DFT results

With revPBE, we obtain for ScCu<sub>2</sub>InO<sub>4</sub> (scandium copper indium oxide) [P2/m] ((001) biaxial strain, ε = -1%) a volume of 13.9 Å³/atom.

Calculations on a sheet of CoCl2 (+1% uniaxial strain along a shortest lattice vector) with WC yield an ionization potential of 6.25 eV.